Crystal & Space group & Theory & Mean distance from the Cu site to its 4 nearest neighbours [Å] \\
\hline
monoclinic SnCuO$_{2}$ & Pm, #6 & GGA-PBE & 2.087 \\
monoclinic MgCuGe$_{2}$O$_{4}$ & Pm, #6 & GGA-PBE & 2.040 \\